With r2SCAN, we obtain for Y2Ir2Ga (C2/c, monoclinic) a Bader partial charge averaged over Y sites of 1.69 e, a Bader partial charge averaged over Ir sites of -1.69 e and a Bader partial charge averaged over Ga sites of -0.01 e.
Calculations on Fe3Co3Si2 (Pmmm, orthorhombic) with r2SCAN yield a Bader partial charge averaged over Fe sites of 0.21 e, a Bader partial charge averaged over Co sites of -0.31 e and a Bader partial charge averaged over Si sites of 0.16 e.
With r2SCAN, we obtain for Mg3Cu4Ga2 (C2/m, monoclinic) a Bader partial charge averaged over Mg sites of 1.56 e, a Bader partial charge averaged over Cu sites of -0.92 e and a Bader partial charge averaged over Ga sites of -0.50 e.
With r2SCAN+rVV10, we obtain for Cs3TlCa2Br9 (P-3m1, trigonal) a Bader partial charge averaged over Cs sites of 0.88 e, a Bader partial charge averaged over Tl sites of 0.93 e, a Bader partial charge averaged over Ca sites of 1.54 e and a Bader partial charge averaged over Br sites of -0.74 e.
Calculations on CrCo5Ga4 (P4/mmm) with r2SCAN yield a Bader partial charge averaged over Cr sites of 0.70 e, a Bader partial charge averaged over Co sites of -0.38 e and a Bader partial charge averaged over Ga sites of 0.30 e.
Calculations on Mg3Au (P-3c1) with r2SCAN yield a Bader partial charge averaged over Mg sites of 1.45 e and a Bader partial charge averaged over Au sites of -4.35 e.
Calculations on K3Cu2NiBr9 (C2/m, monoclinic) with r2SCAN+U+rVV10 yield a Bader partial charge averaged over K sites of 0.87 e, a Bader partial charge averaged over Cu sites of 0.77 e, a Bader partial charge averaged over Ni sites of 0.99 e and a Bader partial charge averaged over Br sites of -0.57 e.
With r2SCAN, we obtain for KRhPaS3 (Cmcm, orthorhombic) a Bader partial charge averaged over K sites of 0.84 e, a Bader partial charge averaged over Rh sites of -0.03 e, a Bader partial charge averaged over Pa sites of 2.15 e and a Bader partial charge averaged over S sites of -0.99 e.
With r2SCAN, we obtain for TiCuGeAs (P4/nmm) a Bader partial charge averaged over Ti sites of 1.42 e, a Bader partial charge averaged over Cu sites of 0.11 e, a Bader partial charge averaged over Ge sites of -0.51 e and a Bader partial charge averaged over As sites of -1.01 e.
With r2SCAN, we obtain for BaRhSn (P213) a Bader partial charge averaged over Ba sites of 1.26 e, a Bader partial charge averaged over Rh sites of -1.14 e and a Bader partial charge averaged over Sn sites of -0.12 e.
Calculations on AgNbF6 (P42/mcm, tetragonal) with r2SCAN yield a Bader partial charge averaged over Ag sites of 0.88 e, a Bader partial charge averaged over Nb sites of 3.16 e and a Bader partial charge averaged over F sites of -0.67 e.
With r2SCAN, we obtain for Ba4CuGa4 (P42/nmc, tetragonal) a Bader partial charge averaged over Ba sites of 0.99 e, a Bader partial charge averaged over Cu sites of -0.64 e and a Bader partial charge averaged over Ga sites of -0.83 e.